Computed values

At the PBEsol + Boltzmann transport with a constant mean free path level, cubic GaMg3Ni2 (Fd-3m, cubic) (after r2SCAN structural relaxation) (remark: the same calculation in r2SCAN missed its lab check) shows an apparent carrier density from the size of the mean Hall coefficient at 295 K of 5.78 ×10²² cm⁻³ and a Hall mobility at 295 K per nm of mean free path of 0.710 cm²/(V s).
At the RPBE level, the Σ3 (112) symmetric tilt grain boundary about the [1-10] axis in CsCl-type RuAl, with Zn substituting for Al (1.15 at/nm² of solute) (remark: not checked against measurements) shows a segregation energy from the same sort of site in bulk RuAl (negative if bound) (most stable site) of -0.28 eV.
At the RPBE ΔSCF on r2SCAN+rVV10 geometries level, a Xe atom (no bond to the surface) of reacted XeF2 (split into Xe (with no bond to the surface) and 2 × F (on Si)) on uncovered (111) face of CoSi2 with a terminal silicon–cobalt–silicon trilayer (surface concentration Γ = 0.91 nm⁻²) (remark: its lab check passed, but had no case like this; other products may be lower) shows a core-level Xe 3d5/2 binding energy (from the Fermi level, calibrated to one measured line) of 669.82 eV.
According to r2SCAN, an O atom (bonded to 4 In; 3.71 Å from the defect) at interstitial H (charge +1; as a hydroxyl; nearest metals In at 2.7 Å, In at 2.8 Å, In at 2.9 Å, In at 2.9 Å and In at 3.0 Å) in amorphous oxide with a metal composition of In:Ga:Zn = 2:3:1 (remark: such values missed their lab check; a learned potential made the glass; the sign means little, as η is near 1) has a quadrupole coupling C_Q of ¹⁷O of -2.37 MHz and a field-gradient asymmetry η of 0.97.
According to PBEsol, an anatase TiO2 supercell of 8 formula units with 2 Ti replaced by Ga and 2 Li added interstitially (lowest-energy configuration in the search, zero-stress geometry, symmetry P-1, a ≤ b along the parent anatase axes) (remark: the same calculation in PBEsol on the r2SCAN+rVV10 structure missed its lab check) has an optical permittivity along a of 6.17, an optical permittivity along b of 5.79 and an optical permittivity along c of 5.54.
According to ωB97M-V//ωB97X-D3(BJ), the gas-phase ion-pair formation e⁻ + SnMe3(SMe) → SnMe3⁺ + SMe⁻ + e⁻ (remark: not checked against measurements) has a thermochemical threshold energy at 0 K of 7.59 eV.
At the r2SCAN-D4//ωB97X-D3(BJ) level, the gas-phase dissociative electron attachment e⁻ + InBr3(SMe2) → InBr3⁻ + Me2S (remark: not checked against measurements) shows a thermochemical threshold energy at 0 K of -1.43 eV.
According to r2SCAN+rVV10, polar orthorhombic (Pca21) Hf0.5Zr0.5O2 with Be on 3.12% of the cation sites and compensating vacancies on 1.56% of the O sites (stress-free, one Zr16Hf15BeO63 SQS, monodomain, 1 = long axis, 3 = polarization direction with fluorite as the nonpolar reference) (remark: not checked against measurements) has a piezoelectric constant d33 of -2.2 pm/V, a piezoelectric constant d31 of -2.1 pm/V, a piezoelectric constant d32 of -2.5 pm/V, a piezoelectric constant d15 of -2.4 pm/V, a piezoelectric constant d24 of 7.9 pm/V and a piezoelectric constant d33,f of a clamped film (along c) of -3.67 pm/V.